intermetallic TiV6Cr2 in C2/m by DFT-r2SCAN -> μ0M 0.18 T, P(EF) 4 %
silver vanadium selenide (AgV4Se8) in F-43m by DFT-r2SCAN -> μ0M 0.26 T, P(EF) 31 %
lithium scandium plutonium selenide (Li4ScPu3Se8) in R-3m by DFT-r2SCAN -> μ0M 0.47 T
Hf3Zr3MnTe2 in P-62m by DFT-r2SCAN -> μ0M 0.15 T, P(EF) -4 %
potassium sodium uranium bromide (KNaUBr6) in P-31c by r2SCAN+U -> μ0M 0.069 T
intermetallic Ti4Ta2Nb5 in P-1 by DFT-r2SCAN -> μ0M 0.12 T, P(EF) 11 %
CaAg3O(PO4)3 in P21/m by DFT-r2SCAN -> μ0M 0.009 T, P(EF) -21 %
silver indium chloride (Ag3InCl8) in C2/m by r2SCAN+rVV10 -> μ0M 0.030 T, P(EF) -27 %
copper nickel manganese oxide (Cu2NiMn3O8) in R-3m by r2SCAN+U -> μ0M 0.57 T, P(EF) 100 %; vs measured: CuNi0.5Mn1.5O4 (alloy, spinel): saturation moment per atom 0.45 μB (4.2 K)
iron aluminum germanide (Fe6AlGe) in P-6m2 by DFT-r2SCAN -> μ0M 1.80 T, P(EF) -25 %
rubidium lithium ytterbium fluoride (Rb2LiYbF6) in Fm-3m by DFT-r2SCAN -> μ0M 0.077 T
barium ytterbium iridium nitride (BaYbIr2N2) in P-4m2 by DFT-r2SCAN -> μ0M 0.048 T, P(EF) -65 %
rubidium lead neptunium selenide (Rb3PbNp3Se8) in R-3m by r2SCAN+rVV10 -> μ0M 0.23 T
Rb4CrBr6 in P4/mnc by r2SCAN+U+rVV10 -> μ0M 0.12 T
Y3Fe2B2N3 in I4/mmm by DFT-r2SCAN -> μ0M 0.31 T, P(EF) -5 %
NH4VO(PO4)·H2O in P21 by r2SCAN+U+rVV10 -> μ0M 0.086 T
lithium chromium bromide (Li6CrBr8) in I4/mmm by r2SCAN+U -> μ0M 0.14 T
intermetallic Mn5Fe5Ga2 in C2/m by DFT-r2SCAN -> μ0M 1.66 T, P(EF) -42 %
Ce3Ir2B2N3 in I4/mmm by DFT-r2SCAN -> μ0M 0.20 T, P(EF) 58 %
Y4CoCu3 in Pmm2 by DFT-r2SCAN -> μ0M 0.038 T, P(EF) -18 %
Ti6Co5Pt in Immm by DFT-r2SCAN -> μ0M 0.42 T, P(EF) 63 %
iron protactinium oxide (Fe2PaO4) in C2/m by r2SCAN+U -> μ0M 0.83 T, P(EF) -60 %
intermetallic La4AgIn in P21/m by DFT-r2SCAN -> μ0M 0.011 T, P(EF) 3 %
scandium niobium cobalt silicide (Sc2NbCo5Si2) in P4/mbm by DFT-r2SCAN -> μ0M 0.29 T, P(EF) 77 %
cesium rubidium osmium oxide (CsRbOs2O8) in C2/m by r2SCAN+rVV10 -> μ0M 0.079 T
Li2VF5·H2O in P-1 by r2SCAN+U -> μ0M 0.21 T
lithium cerium yttrium selenide (Li2CeYSe4) in P2/m by DFT-r2SCAN -> μ0M 0.060 T
ytterbium niobate (YbNbO4) in C2/c by DFT-r2SCAN -> μ0M 0.16 T
Pu3Cl3F5 in P-62m by r2SCAN+U -> μ0M 0.72 T, P(EF) 100 %
BaCeO2Cl in P4mm by r2SCAN+U -> μ0M 0.093 T
hafnium cobalt ruthenium boride (Hf2CoRu5B2) in P4/mbm by DFT-r2SCAN -> μ0M 0.28 T, P(EF) 8 %
Y2ScAuO in P4/mmm by DFT-r2SCAN -> μ0M 0.034 T, P(EF) -16 %